First-principles data

[LDA on r²SCAN+rVV10 geometries] free-standing ZrO2 slab (parent phase: tetragonal P42/nmc, orientation: (112), cation layers: 8), planes indexed using lattice constants 3.6, 3.6, 5.2 Å, after adsorption of 1 HF on each face of the 37 Å² cell (remark: not checked against measurements; the bare film is only metastable; it may have no barrier to the lower form; only metastable): energy change from the bare film (per HF taken up, negative if favorable) = -2.919 eV
[LDA on r²SCAN+rVV10 geometries] polar o-phase (Pca21) HfO2 (101) film with 8 layers of metal ions and vacuum on both sides, polar axis: c, cell area: 36 Å², adsorbed H2O: 2 per face, H⁺ moved from positive to negative face: 1 (remark: not checked against measurements; the bare film is only metastable): energy change from the bare film (per cell, taking up H2O, negative if favorable) = -9.487 eV